Simulation summary

| Compound | Space group | Method | Bulk modulus [GPa] |
|---|---|---|---|
| Ca2TeSe | Fd-3m | r2SCAN+rVV10 | 47 |
| Cu5ZnGa2 | Pmm2, #25 | r2SCAN | 138 |
| Cu2TiO3 | Pccm, #49 | r2SCAN+U | 120 |
| TiWN2 | P-6m2, #187 | r2SCAN | 335 |